HfNbCN (R3m) by PBE => average DOS within approximately ±0.4 eV of the Fermi level 0.326 states/eV per atom
MgSnAs2 (11-20) (R3m), 4.3 Å thick by RPBE => surface energy γ 0.34 J m⁻²
SnSi (I-4m2), (100) surface, 13.4 Å film by RPBE => WF 3.95 eV
YTiGe (100) (P4/nmm), 8.0 Å thick by LDA (remark: doubtful: it includes the strain energy of another functional's geometry) => surface energy γ 1.83 J m⁻²
BaSrSi4 (I-4m2) by PBEsol => E_f -0.41 eV per atom
GaAl7As8 (C2/m) by PBEsol => unit-cell parameter a 11.90 Å, length of lattice vector b 7.508 Å, lattice parameter c 6.513 Å
Si3GeSn2 (P1), neutral Sn vacancy defect (site 3 of 4), vs. pure elements, 24 atoms/cell by PBEsol (remark: doubtful) => defect formation energy 1.97 eV
fcc Sr, Ca at a substitutional site, substituted fraction x = 1/27 by PBEsol (remark: doubtful) => substitutional energy 0.04 eV